Calculated properties

Task: estimate the PBEsol result for a (0001)-oriented surface of trigonal Mn-Fe-Ni compound MnFe2Ni9 [P-3m1, no. 164] (6.1 Å thick film) (remark: doubtful).
Answer: spin polarization around the Fermi energy -47.30 %

Task: estimate the LDA result for SrZrO2 [R3m] (remark: doubtful: the gap is so narrow that the bands may be inverted).
Answer: mh* (harmonic average over directions) 0.687 mₑ

Task: estimate the r²SCAN+rVV10+SOC result for monoclinic Mg4Zn2S3Te3 [Cm, no. 8] (remark: doubtful: it includes the strain energy of another functional's geometry).
Answer: enthalpy of formation -1.08 eV atom⁻¹

Task: estimate the r2SCAN result for V2TaNbO8 [C222].
Answer: volume per atom 12.2 Å³/atom

Task: estimate the rVV10 result for a free-standing 2D crystal of rhombohedral SnSb2Se2Te2 [R3m, no. 160] (2 monolayers) (remark: doubtful).
Answer: vacuum work function 4.28 eV

Task: estimate the PBEsol result for a Bi atom occupying a Pb lattice site (Bi(Pb)) (4-fold site) in monoclinic Pb3ZrTi2O9 (lead zirconium titanium oxide) [Pm, no. 6] (1-in-6 replacement) (remark: doubtful: the moment doesn't fit the electron count, so bands are partly filled on this k-mesh).
Answer: calculated width of the largest electronic gap close to EF 2.254 eV and calculated ε(lowest unoccupied) − ε(highest occupied) 0.000 eV

Q: What does vdW-DF2 give for the (110) surface of B2 CoTi [Pm-3m] (10.5 Å film) (remark: doubtful: it includes the strain energy of another functional's geometry)?
A: The γ_surf is 1.71 J/m2.

Task: estimate the PET-OMat-S (machine-learned potential) result for a neutral vacant S site (Va(S)) (site 1 of 3) in hexagonal Nb2S3Se [P-6m2, no. 187] (36-atom cell, chemical potentials of the pure elements) (remark: doubtful: it includes the strain energy of another functional's geometry).
Answer: formation energy E_f 2.65 eV

Q: What does PBEsol give for a (010)-oriented surface of monoclinic InGa2Sb3 (indium gallium antimonide) [Cm, no. 8] (20.2 Å thick film)?
A: The electron affinity (EA) is 3.98 eV.

Q: What does r2SCAN give for RuNiAl2 [Fm-3m]?
A: The DOS within ~0.4 eV of EF is 0.337 states/eV per atom.

Task: estimate the rev-vdW-DF2 result for In substituting for Mo in 2H-MoTe2 [P63/mmc] (12.5% In).
Answer: a-axis lattice constant 3.550 Å, c 14.48 Å, mean dopant–neighbour distance over the 6 closest atoms 2.959 Å and relative change in volume per atom 3.900 %

Experimentally, C (Fd-3m) has a = 3.567 Å (diamond, 300 K) and a density of 3.51 g/cm³ (diamond, type IIa).
Task: estimate the PBEsol result for cubic diamond (carbon).
Answer: a-axis lattice constant 3.557 Å, volumetric mass density 3.546 g/cm^3, nearest-neighbor distance averaged over all atoms 1.540 Å and shortest distance between non-H atoms 1.540 Å